DFT results

According to DFT (LDA), the iron cobalt tin silicide FeCoSn2Si2 [C2, no. 5] (remark: doubtful: the cell and its end members may not have kept one structure) has an energy of mixing from FeCoSn4 and FeCoSi4 in the I422 structure of 155.1 meV/atom.